{"formula": "Tl2Au2P2Se6", "sg": "C2/m", "xc": "r2SCAN+rVV10", "gold electric field gradient (V_zz) [×10²¹ V/m²]": -44.7, "asymmetry parameter η of the Au EFG tensor": 0.19, "magnitude of C_Q(Au) [MHz]": 591, "highest Au NQR frequency [MHz]": 297}
{"formula": "tetragonal Pd4Pt", "sg": "I4/m", "xc": "r²SCAN", "platinum electric field gradient (V_zz) [×10²¹ V/m²]": 0.06, "asymmetry parameter η of the Pt EFG tensor": 0.00}
{"formula": "tetragonal Mn2FeAuN", "sg": "P4/mmm", "xc": "r²SCAN", "gold electric field gradient (V_zz) [×10²¹ V/m²]": -1.58, "asymmetry parameter η of the Au EFG tensor": 0.00, "magnitude of C_Q(Au) [MHz]": 20.8, "highest Au NQR frequency [MHz]": 10.4}
{"formula": "tetragonal V2RhPt9", "sg": "P4/mmm", "xc": "r2SCAN with spin–orbit coupling", "magnetic anisotropy energy density [MJ/m³]": -1.22, "E_MCA [meV per magnetic atom]": -0.68}
{"formula": "orthorhombic Y2CoRuGa", "sg": "Imm2", "xc": "r²SCAN", "mean-field ordering temperature [K]": 394, "Curie–Weiss θ [K]": 394, "magnon bandwidth [meV]": 211}
{"formula": "tungsten on an aluminum antimonide (001) substrate", "xc": "r2SCAN with HSE06 band edges", "remark": "this method failed a lab check: a barrier's change between two contacts on one III–V crystal; this method failed a lab check: a barrier's change between two nitrides or other such compounds on Si or Ge", "Schottky barrier Φ_n [eV]": 0.89, "Schottky barrier Φ_p [eV]": 0.68}
{"formula": "rhombohedral Zr2PtAl3", "sg": "R-3m", "xc": "r²SCAN", "platinum electric field gradient (V_zz) [×10²¹ V/m²]": 13.7, "asymmetry parameter η of the Pt EFG tensor": 0.00}
{"formula": "silica(0001) (quartz structure)/hafnium(0001) interface", "xc": "r2SCAN+rVV10", "interfacial separation [Å]": 3.63}
{"formula": "monoclinic NiRh6Pt", "sg": "C2/m", "xc": "r2SCAN with spin–orbit coupling", "magnetic anisotropy energy density [MJ/m³]": 0.80, "E_MCA [meV per magnetic atom]": 0.54}
{"formula": "orthorhombic OsOBrCl", "sg": "Imm2", "xc": "r2SCAN+rVV10 shifted to the HSE06 gap", "direct absorption coefficient at 589 nm [per μm]": 96, "photovoltaic efficiency limit of a 0.5 μm film from direct optical transitions [%]": 24.5}
{"formula": "tetragonal YNi2Ga2", "sg": "P4/nmm", "xc": "r²SCAN", "elastic stiffness constant C66 [GPa]": 38.6}
{"formula": "AgZnPO4", "sg": "P21/c", "case": "Cl on O's site, site 4e at 0.07 0.12 0.19, in the growth that favours it most", "xc": "r2SCAN with HSE06 band edges", "defect formation energy ΔH_D,q (q = +1, E_F = E_V) [eV]": 0.64}